Calculated properties

wurtzite ZnS in P63mc | HSE06 | a: 3.834 Å | length of lattice vector c: 6.278 Å | ρ_calc: 4.049 g/cm^3 | average nearest-neighbor distance ⟨d_NN⟩: 2.349 Å | min. S–1NN distance: 2.349 Å | distance from sulfur to the furthest atom in its first coordination sphere: 2.353 Å; vs experiment: a = 3.823, c = 6.261 Å (hexagonal, 299 K), density 4.09 g/cm³ (wurtzite 2H, X-ray density)
tetragonal CdZn3S4 in P-4m2, #115, in the unit cell of CdZn3Se4 | HSE06 | lowest zone-center optical phonon frequency (negative if imaginary): 59.37 cm-1